Simulation summary

ZrCuGa (Pnma) by LDA => density of states within about 0.4 eV of the Fermi level 0.690 states/eV per atom
Cu2Ir (0001) (P-3m1), film thickness 18.8 Å by PBEsol => work function 5.30 eV
Cs2NH5 (Cm), neutral vacant H site (site 1 of 4), 32-atom simulation cell by PBEsol => net spin moment of the cell 1 μB, largest spin moment on one atom 0.019 μB
AlTa2ZrC2 (P63/mmc), neutral vacant Al site, 48-atom simulation cell by HSE06 (remark: doubtful: the average over energy may be far from the value at the Fermi level itself, and can even change the other way) => density of states within about 0.4 eV of the Fermi level 0.267 states/eV per atom